Simulation summary

Within RPBE//r2SCAN+rVV10, a neutral Sb atom on Si's site in clean Si(001)-2×1, with its top layer of As (2.36 nm² cell) (remark: r2SCAN+rVV10 missed its lab check) is found to have a segregation energy from the ninth atomic layer to the second atomic layer (negative if favourable) of -0.31 eV, a segregation energy from the ninth atomic layer to the third atomic layer (between the dimer rows) (negative if favourable) of -0.10 eV, a segregation energy from the ninth atomic layer to the fourth atomic layer (between the dimer rows) (negative if favourable) of -0.10 eV, a segregation energy from the ninth atomic layer to the fourth atomic layer (under a dimer row) (negative if favourable) of 0.16 eV and a segregation energy from the ninth atomic layer to the sixth atomic layer (negative if favourable) of 0.00 eV.
A neutral N atom on Si's site in clean Si(001)-2x1, Ge top layer (surface supercell of 2.36 nm²) was studied in r2SCAN+rVV10 (remark: this method missed its lab check; includes a rearrangement of the surface), where its segregation energy from the ninth atomic layer to the second atomic layer (negative if favourable) equals -1.02 eV, its segregation energy from the ninth atomic layer to the third atomic layer (between the dimer rows) (negative if favourable) equals -0.03 eV, its segregation energy from the ninth atomic layer to the third atomic layer (under a dimer row) (negative if favourable) equals -1.18 eV, its segregation energy from the ninth atomic layer to the fourth atomic layer (between the dimer rows) (negative if favourable) equals -0.08 eV, its segregation energy from the ninth atomic layer to the fourth atomic layer (under a dimer row) (negative if favourable) equals -1.31 eV and its segregation energy from the ninth atomic layer to the sixth atomic layer (negative if favourable) equals -0.05 eV.